compound & space group & case & method & surface energy σ [J m-2] \\
\hline
Ti$_3$SnO$_8$ & P2, No. 3 & (11$\bar{1}$) slab & r2SCAN & 1.18 \\
Zn$_8$AlSi$_7$Sb$_{16}$ & I$\bar{4}$, No. 82 & (211) slab & r2SCAN & 0.71 \\
magnesium silver antimonide & I$\bar{4}$c2, No. 120 & (310) slab & r2SCAN & 0.63 \\
fcc calcium metal & - & (111) slab & r2SCAN+rVV10 & 0.57 \\